Calculations on Pd4GeSi (C2/m) with MACE-MPA-0 (machine-learned potential) (remark: doubtful) yield an atomic volume of 16.3 A^3/atom.

Calculations on Ga2B3N3As2 (Cm) (pressure: 4 GPa) with MACE-MPA-0 (machine-learned potential) yield an atomic volume of 10.9 A^3/atom.

With rSCAN, we obtain for Ag2Ni3Sn2 (C2/m) (-0.75% [010] uniaxial strain) a calculated band-gap energy of 0.00 eV.

With LDA, we obtain for Ga3AlAs4 (Amm2) (pressure: 8 GPa) a hole conductivity effective mass (directional harmonic mean) of 0.159 m_0.